DFT results

Task: estimate the r²SCAN result for an O-O dimer formed by self-trapped holes (peroxide, defect charge +2) in an amorphous oxide with cation ratio In:Ga:Zn = 10:1:1 (on atoms up to a few Å from a valence-band-edge O atom initially bound to Zn at 1.99 Å and to In at 2.00 and 2.05 Å) (remark: a learned potential made the glass; not checked against measurements, and a related check on crystals missed; a single hole may be bound too weakly; one site in one model; includes a lasting rearrangement of the glass; a lower form of another sort isn't counted; the holes would rather be in the valence band).
Answer: transition level below conduction band (+2/+1) 1.17 eV and transition level above valence band (+2/+1) -0.07 eV

Task: estimate the ωB97M-V/SMD//B3LYP-D4 result for the aqueous cleavage of the Si-N bond of Si(NH2)-NH at a corner of the cage Si4(NH)6, whose other corners bear H (a cluster model of silicon nitride) by F⁻ (3 further explicit waters, etchant at 1 mol/L, associative path) (remark: this method missed its lab check).
Answer: Gibbs energy of the product complex relative to the separated reactants (25 °C) -20.6 kJ/mol